{"compound": "cubic La4Sn3", "space_group": "I-43d, #220", "system": "point defect Sb_Sn, 1 of 12 replaced", "method": "r2SCAN+SOC", "density of states N(E) averaged over approximately EF ± 0.4 eV [states/eV per atom]": 0.632}
{"compound": "quadruple perovskite SrFe4Cu3O12", "system": "neutral point defect v_Fe, simulation box of 40 atoms", "method": "BEEF-vdW", "density of states N(E) averaged over approximately EF ± 0.4 eV [states/eV per atom]": 0.399, "spin polarization ratio near the Fermi energy [%]": -10.50, "total spin magnetic moment of the cell [μ_B]": 19.67, "max. atomic spin moment ms [μ_B]": 3.304}
{"compound": "rhombohedral Sr2CaPt7Al2", "space_group": "R-3m, #166", "method": "DFT-PBEsol", "density of states N(E) averaged over approximately EF ± 0.4 eV [states/eV per atom]": 0.404, "Voigt–Reuss–Hill shear modulus [GPa]": 60.52, "aggregate Young's modulus Y (VRH) [GPa]": 157.9, "C11 [GPa]": 224.9, "C12 [GPa]": 87.39, "C13 [GPa]": 88.64}
{"compound": "rhombohedral RhAgF6", "space_group": "R-3, #148", "system": "point defect Li_Ag, 1 of 4 replaced", "method": "MS-B86bl", "density of states N(E) averaged over approximately EF ± 0.4 eV [states/eV per atom]": 0.439, "spin polarization ratio near the Fermi energy [%]": -81.16, "total spin magnetic moment of the cell [μ_B]": 7.997, "max. atomic spin moment ms [μ_B]": 0.908}
{"compound": "orthorhombic HfMnInS3", "space_group": "Cmcm, #63", "system": "neutral point defect v_S (4-fold site), simulation box of 36 atoms", "method": "DFT-r2SCAN", "remark": "not the ground state", "density of states N(E) averaged over approximately EF ± 0.4 eV [states/eV per atom]": 0.276, "spin polarization ratio near the Fermi energy [%]": -69.20, "total spin magnetic moment of the cell [μ_B]": 22.49, "max. atomic spin moment ms [μ_B]": 3.965}
{"compound": "trigonal HfTaS2Se2", "space_group": "P3m1, #156", "method": "optB86b-vdW", "density of states N(E) averaged over approximately EF ± 0.4 eV [states/eV per atom]": 0.354}
{"compound": "tetragonal Zr2PdGe2", "space_group": "P4/mbm, #127", "method": "DFT-PBEsol", "density of states N(E) averaged over approximately EF ± 0.4 eV [states/eV per atom]": 0.471}
{"compound": "tetragonal MnFeGa", "space_group": "I4mm, #107", "system": "neutral point defect Mn_Ga, simulation box of 27 atoms", "method": "DFT-PBEsol", "remark": "doubtful: the cells may be in different spin or electronic states, so their differences needn't come from the stated change", "density of states N(E) averaged over approximately EF ± 0.4 eV [states/eV per atom]": 0.859, "spin polarization ratio near the Fermi energy [%]": 2.91, "total spin magnetic moment of the cell [μ_B]": 3.906}
{"compound": "hexagonal Hf6RuGa2", "space_group": "P-62m, #189", "system": "neutral point defect v_Hf (14-fold site), simulation box of 27 atoms", "method": "SCAN", "density of states N(E) averaged over approximately EF ± 0.4 eV [states/eV per atom]": 0.898}
{"compound": "tetragonal ScTiPd2", "space_group": "P4/mmm, #123", "system": "neutral point defect Ti_Sc, simulation box of 32 atoms", "method": "DFT-PBEsol", "density of states N(E) averaged over approximately EF ± 0.4 eV [states/eV per atom]": 1.198}
{"compound": "tetragonal TiNbMo6", "space_group": "P4/mmm, #123", "method": "DFT-r2SCAN", "density of states N(E) averaged over approximately EF ± 0.4 eV [states/eV per atom]": 0.619}
{"compound": "hexagonal Nb5Si4", "space_group": "P63/mcm, #193", "method": "SG4", "density of states N(E) averaged over approximately EF ± 0.4 eV [states/eV per atom]": 0.530}